First-principles data

Crystal, Symmetry, Case, Method, Remark, Result
C3Si5, I-42m, -, DFT-LDA, -, highest zone-centre vibration of the computed cell 748.1 cm⁻¹
TiF, R-3m, +2% biaxial strain in the (0001) plane, PBEsol+DMFT, -, calculated band gap 0.00 eV
BaOsAsO6, P312, -, r²SCAN, not the ground state, energy of formation -1.78 eV per atom
zirconium monoboride (ZrB), Cmcm, -, GGA-PBEsol, without LO-TO splitting, top optical phonon 645 cm⁻¹
ordered Hf0.5Ti0.5Mo3, Cmmm, -, r²SCAN, -, resistivity at 300 K 8.6 μΩ cm
InCaGe, C2/m, at the lattice parameters of SrInGe, mBEEF, -, density of states within about 0.2 eV of the Fermi level 0.271 states/eV per atom
BaScAgS2Te, Cmcm, -, SevenNet-0 (machine-learned potential), -, volume 26.3 Å³ per atom
SnSc6SiO2, Fm-3m, -, r²SCAN, -, volume 16.7 Å³ per atom
MnRuNiAl, F-43m, "+2.25% uniaxial strain along [001], other dimensions held", r²SCAN, -, lowest optical phonon at the zone centre (negative if imaginary) 195.7 cm⁻¹
ordered Ba0.5Ca0.5As, P-6m2, -, r²SCAN, -, lattice constant a 4.777 Å; lattice constant c 6.398 Å; density 4.299 g/cm³; mean distance to the nearest neighbour 2.866 Å
Ga2InAg3O6, C2/m, -, HSE, -, energy of formation -1.20 eV per atom
TaTiC, I4_1md, -, SevenNet-l3i5 (machine-learned potential), -, shear modulus (Hill average) 62.71 GPa; Young's modulus (Hill average) 167.1 GPa; elastic constant C11 254.9 GPa; elastic constant C12 110.5 GPa; elastic constant C13 131.7 GPa; elastic constant C33 234.4 GPa